DFT results

With HSE06, we obtain for V_N–Be_B in c-boron nitride (charge -1, spin 1/2, about Cs symmetry, nucleus: B with 3 N at 1.54 to 1.62 Å, 2.67 Å from the atom with the most spin, mean of 2 alike) (remark: in a test radical the isotropic part was over 25% off the all-electron value) an isotropic ¹¹B hyperfine coupling constant of 68.4 MHz and a dipolar hyperfine coupling T of ¹¹B (A∥ = a_iso + 2T) of 7.12 MHz.